Computed values

Formula	System	Theory	Remark	Ga 2p3/2 binding energy shift relative to the substrate peak [eV]
clean GaAs(110)	surface Ga atom (bonded to 3 As, and to N of the adsorbate; 0.2 Å below the adsorbate-free surface's top heavy atom; one of 2 alike) beside intact adsorbed Zr(NMe2)4, coverage 0.74 per nm²	HSE06 ΔSCF on r²SCAN+rVV10 geometries	its lab check passed, but had no case like this	0.00